First-principles data

(11$\bar{2}$0) Hf$_2$Mn$_3$Ta surface (space group P$\bar{3}$m1)
functional: DFT (r2SCAN)
work function: 4.46 eV

(011) Au$_{11}$Sr$_3$ surface (space group Immm)
functional: DFT (r2SCAN)
work function: 4.25 eV

(21$\bar{3}$0) AlN$_3$Y$_4$ surface (space group P6$_3$/mmc)
functional: DFT (r2SCAN)
work function: 2.46 eV

(110) FeB-type HfSi surface
functional: DFT (r2SCAN)
work function: 3.75 eV

Pd2SnSe3 (space group P-3m1), (0001) surface
functional: DFT (r2SCAN)
work function: 4.76 eV

LiMgIn (space group P63/mmc), (10-13) surface
functional: DFT (r2SCAN)
work function: 3.69 eV

(112) CaCu$_2$Si$_2$ surface (space group I4/mmm)
functional: DFT (PBEsol)
work function: 4.31 eV

(116) Cd$_3$Sr$_4$Tl surface (space group I4/mmm)
functional: DFT (r2SCAN)
work function: 2.85 eV

(121) AuOY$_3$ surface (space group Pnma)
functional: r2SCAN+rVV10
work function: 2.78 eV

(001) MgPd$_2$ surface (space group Pnma)
functional: DFT (r2SCAN)
work function: 4.08 eV

(110) InMg$_2$Pd surface (space group F$\bar{4}$3m)
functional: DFT (r2SCAN)
work function: 3.93 eV

Sr3Hg2 (space group P4/mbm), (100) surface
functional: DFT (r2SCAN)
work function: 2.62 eV

(011) NbPtSi surface (space group Pnma)
functional: DFT (r2SCAN)
work function: 3.88 eV

(001) N$_4$Ta$_2$Y surface (space group Pnma)
functional: DFT (r2SCAN)
work function: 2.99 eV

Gd2Cu2As3O (space group P4/nmm), (102) surface
functional: DFT (r2SCAN)
work function: 4.65 eV

(201) Mo$_7$Zr surface (space group P4/mmm)
functional: DFT (r2SCAN)
work function: 3.90 eV